{"formula": "InSbS3", "sg": "Pnma", "case": "V on In's site, in the growth that favours it most", "xc": "r2SCAN+rVV10 with HSE06 band edges", "formation energy with Fermi level in mid gap [eV]": 0.42}
{"formula": "orthorhombic lead tetraborate (PbB4O7)", "sg": "Pmn21, #31", "case": "C_O, 4b site (0.22, 0.87, 0.32), under growth conditions most favorable to the defect", "xc": "r2SCAN with HSE06 band edges", "remark": "further charges may be stable", "formation energy with Fermi level in mid gap [eV]": 3.33}
{"formula": "Mg2TaN3", "sg": "C2/m", "case": "interstitial H, in the growth that favours it most", "xc": "r2SCAN with HSE06 band edges", "formation energy with Fermi level in mid gap [eV]": 0.87}
{"formula": "BaZrO3", "sg": "R-3c", "case": "O vacancy, in the growth that favours it most", "xc": "r2SCAN with HSE06 band edges", "remark": "further charges may be stable", "formation energy with Fermi level in mid gap [eV]": -1.79}
{"formula": "GaAl7N8", "sg": "Cm", "case": "O on N's site, site 4b at 0.15 0.25 0.17, in the growth that favours it most", "xc": "r2SCAN with HSE06 band edges", "formation energy with Fermi level in mid gap [eV]": 0.50}
{"formula": "hexagonal platinum dioxide (PtO2)", "sg": "P63mc, #186", "case": "C_O, Wyckoff position 2b (1/3, 2/3, 0.39), in equilibrium with the host's decomposition products", "xc": "r2SCAN+rVV10 with HSE06 band edges", "remark": "further charges may be stable", "formation energy with Fermi level in mid gap [eV]": 5.83}
{"formula": "monoclinic Bi2WO10Te2", "sg": "C2/c, #15", "case": "H_i, at the allowed chemical potentials that minimize its formation energy", "xc": "r2SCAN+rVV10 with HSE06 band edges", "remark": "further charges may be stable", "formation energy with Fermi level in mid gap [eV]": 0.46}
{"formula": "tetragonal Sr3O5C", "sg": "I4/mcm, #140", "case": "N_O, 16l site at (0.12, 0.62, 0.33), under the defect's most favorable growth conditions", "xc": "r2SCAN with HSE06 band edges", "formation energy with Fermi level in mid gap [eV]": 1.43}